Calculated properties

[isotropic Eliashberg theory in r2SCAN] Ni2InGe in P21/m: superconducting temperature by isotropic Eliashberg theory in r2SCAN, with any correction for spin-orbit coupling = 0.0 K
[isotropic Eliashberg theory in r2SCAN] Y3GaSe2 in Immm: superconducting temperature by isotropic Eliashberg theory in r2SCAN, with any correction for spin-orbit coupling = 0.0 K
[Eliashberg theory (on r2SCAN's linear response, with PBEsol's spin-orbit correction)] Ta6TiW5 in Amm2, spin-orbit: if heavy: superconducting temperature by isotropic Eliashberg theory in r2SCAN, with any correction for spin-orbit coupling = 1.5 K, superconducting temperature by anisotropic Eliashberg theory in r2SCAN, with any correction for spin-orbit coupling = 1.7 K, electron-phonon coupling λ = 0.54, logarithmic mean energy of the phonons that couple = 14.5 meV, Sommerfeld coefficient γ in r2SCAN, with any correction for spin-orbit coupling = 38.96 mJ/(mol K²), London penetration depth without defects in r2SCAN, with any correction for spin-orbit coupling = 41 nm